[HSE06 hybrid DFT] (0001) Ni₃PtCo₂ surface (space group R3̄m, No. 166), 12.4 Å thick film: density of states N(E) averaged over approximately EF ± 0.2 eV = 0.267 states/eV per atom
[HSE06 hybrid DFT] (110) rock-salt neptunium monotelluride surface, 8.6 Å thick film: density of states N(E) averaged over approximately EF ± 0.2 eV = 0.451 states/eV per atom, near-EF spin polarization = 33.99 %, max. atomic spin moment ms = 3.983 Bohr magnetons
[HISS+SOC] (100) InLaO surface (space group P4/nmm, No. 129), 10.1 Å thick film: density of states N(E) averaged over approximately EF ± 0.2 eV = 0.175 states/eV per atom
[GGA-PBEsol] (101) Cu₇Ag₃ surface (space group P4/mmm, No. 123), 8.4 Å thick film: density of states N(E) averaged over approximately EF ± 0.2 eV = 0.328 states/eV per atom
[GGA-PBEsol] (101) Al₂GaFe₃ surface (space group P4/mmm, No. 123), 10.8 Å thick film: density of states N(E) averaged over approximately EF ± 0.2 eV = 0.877 states/eV per atom, near-EF spin polarization = -35.06 %, max. atomic spin moment ms = 2.355 Bohr magnetons
[WC] (001) Fe₂Mn surface (space group Fmmm, No. 69), 11.9 Å thick film: density of states N(E) averaged over approximately EF ± 0.2 eV = 1.248 states/eV per atom, near-EF spin polarization = 32.67 %, max. atomic spin moment ms = 2.176 Bohr magnetons
[HSE06 hybrid DFT] TiNiAl2, (001) film, about 12 Å thick (on the ordered crystal's own axes), with Cu for the outermost Al: density of states N(E) averaged over approximately EF ± 0.2 eV = 0.329 states/eV per atom
[r2SCAN meta-GGA] Y3RhPd2InSn2 (space group Amm2), (010) surface, 13.3 Å film (remark: doubtful): density of states N(E) averaged over approximately EF ± 0.2 eV = 0.380 states/eV per atom
[r2SCAN meta-GGA] (100) Sn₂V surface (space group I4/mcm, No. 140), 10.0 Å thick film: density of states N(E) averaged over approximately EF ± 0.2 eV = 1.020 states/eV per atom
[GGA-PBEsol] (110) AlAuTa₂ surface (space group P4mm, No. 99), 6.0 Å thick film (remark: doubtful): density of states N(E) averaged over approximately EF ± 0.2 eV = 0.697 states/eV per atom
[r2SCAN meta-GGA] (100) GaCo₄Mn₃ surface (space group I4/mmm, No. 139), 7.9 Å thick film: density of states N(E) averaged over approximately EF ± 0.2 eV = 0.709 states/eV per atom, near-EF spin polarization = -1.22 %, max. atomic spin moment ms = 3.606 Bohr magnetons
[r2SCAN meta-GGA] Zn₂Pt₂Ti (space group C2/m, No. 12): density of states N(E) averaged over approximately EF ± 0.2 eV = 0.487 states/eV per atom
[vdW-DF2] (101̄1) In₂Ti₂N surface (space group R3̄m, No. 166), 10.8 Å thick film: density of states N(E) averaged over approximately EF ± 0.2 eV = 0.735 states/eV per atom
[r2SCAN meta-GGA] (001) FeB-type hafnium monosilicide surface (space group Pnma, No. 62), 10.4 Å thick film: density of states N(E) averaged over approximately EF ± 0.2 eV = 0.574 states/eV per atom
[HISS+SOC] (110) Pt₂YCa surface (space group P4/mmm, No. 123), 9.8 Å thick film: density of states N(E) averaged over approximately EF ± 0.2 eV = 0.396 states/eV per atom
[DFT-LDA] (001) Al₆CoRh₂Ru₃ surface (space group Immm, No. 71), 18.8 Å thick film: density of states N(E) averaged over approximately EF ± 0.2 eV = 0.469 states/eV per atom